Simulation summary

compound & space group & case & functional & remark & base-10 logarithm of the number of vacancies per host atom needed to bind half of the nitrogen atoms at 100 °C & base-10 logarithm of the number of vacancies per host atom needed to bind half of the nitrogen atoms at 400 °C & base-10 logarithm of the number of vacancies per host atom needed to bind half of the nitrogen atoms at 800 °C \\
\hline
Ni2Al3 & P-3m1, no. 164 & bound N–vacancy pair, with the vacancy on the Ni site, & PBEsol on rescaled r2SCAN geometries & not checked against measurements; the lowest interstitial has a host atom off its site, which may take a high barrier to reach; in the undisturbed crystal it would dissolve less, bind to vacancies more strongly and perhaps move faster & -14.8 & -7.9 & -4.7 \\